Simulation summary

Task: estimate the DD-RSH-CAM result for a Kᵢ center in Si₂CN₄ (silicon carbodiimide nitride) (Aea2) (remark: this charge state isn't settled).
Answer: distance from the K atom to its nearest neighbour, N (charge -1) 2.57 Å and distance from the K atom to its nearest neighbour, N (charge -3) 2.67 Å